First-principles data

Q: What does DFT-r2SCAN give for Na3As-type trilithium phosphide (6 GPa)?
A: The theoretical E$_{g}$^dir is 2.380 eV.

Q: What does DFT-r2SCAN give for tetragonal Ta$_{5}$Rh [P4/mmm] (+2% (001) biaxial strain, out-of-plane dimension fixed) (remark: without LO-TO splitting)?
A: The ω$_{max}$(Γ) is 178 cm^-1.

Q: What does DFT-HSE06 give for monoclinic Ir$_{3}$Ni$_{2}$ [C2/m]?
A: The cell volume per atom is 13 Å³ per atom.

Task: estimate the MACE-MPA-0 (machine-learned potential) result for trigonal Ti$_{3}$VAl$_{2}$C$_{2}$ [P3m1] (remark: without LO-TO splitting).
Answer: ω$_{max}$(Γ) 598 cm^-1

Q: What does DFT (LDA) give for monoclinic In$_{2}$Al [C2/m] (remark: doubtful: it includes the strain energy of another functional's geometry)?
A: The heat of formation is 0.1 eV/atom.

Task: estimate the HISS result for rhombohedral Ge$_{3}$C [R$\bar{3}$m] (+0.8% (0001) biaxial strain).
Answer: cell volume per atom 17 Å³ per atom

Q: What does DFT-PBEsol give for tetragonal silicon(IV) sulfide (-1.6% (110) biaxial strain)?
A: The lowest Γ-point phonon frequency excluding acoustic modes (imaginary reported as negative) is 114.8 cm^-1, the isotropic average of the lattice thermal conductivity tensor at 300 K is 10.51 W m⁻¹ K⁻¹, the κ$_{L}$ perpendicular to c at 300 K is 9.634 W m⁻¹ K⁻¹, the c-axis component of the lattice thermal conductivity tensor at 300 K is 12.27 W m⁻¹ K⁻¹ and the orientation-averaged phonon thermal conductivity at 300 K for isotopically pure material is 10.68 W m⁻¹ K⁻¹.

Task: estimate the DFT-PBEsol result for tetragonal MoTi$_{3}$C$_{4}$ [I4/mmm].
Answer: heat of formation -0.8 eV/atom